- AgCd2GaSe4 (I-42m): r2SCAN average volume per atom 27 Å3/atom
- Mg13Ag2 (P-1), In dopant on an Ag site, 1 in 6: HSE06 electronic DOS in a window of about ±0.4 eV centered on the Fermi energy 0.314 states/eV per atom
- (100) Ti4MoIr3 surface (I4/mmm), 10.9 Å film: r2SCAN+SOC E_vac − EF 4.6 eV
- LiInSe2 (R-3m), (10-10) surface, 11.2 Å film: r2SCAN ⟨dNN⟩ 2.606 Å, extent of the slab's atomic coordinates along the surface normal 10.63 Å, closest atom–atom distance 2.479 Å
- HfSHBr, sheet: r2SCAN unit cell dimension a 3.523 Å, distance between the outermost atomic planes 3.498 Å
- In3BiTe4 (I4/mmm): r2SCAN formation energy from the elements -0.3 eV per atom
- Co3Cu (P-6m2), Pd substituting for Cu, 12.5% Pd: r2SCAN unit cell dimension a 2.484 Å, lattice parameter c 16.53 Å, average distance from the dopant site to its 12 nearest neighbors 2.544 Å, relative variation of the volume per atom 1.010 %
- SrIrSi (P2_13): LDA calculated energy band gap 0.0 eV
- B4P2AsSb (P-4m2), S dopant on an As site, 1 in 8: PET-OMat-S (machine-learned potential) substitution energy E_sub 0.7 eV
- (110) AuAgSb surface (F-43m), 18.2 Å film: r2SCAN+SOC electronic DOS in a window of about ±0.2 eV centered on the Fermi energy 0.383 states/eV per atom
- dolomite-type CaCoC2O6, S dopant on an O site, 1 in 24: HISS calculated widest DOS gap near the Fermi level EF 5.213 eV, calculated occupied-unoccupied gap 5.213 eV, total spin moment per cell 12 Bohr magnetons, largest on-site spin moment 2.752 Bohr magnetons
- CrGaB2O6 (R-3): AM05 calculated widest DOS gap near the Fermi level EF 1.887 eV, calculated occupied-unoccupied gap 1.887 eV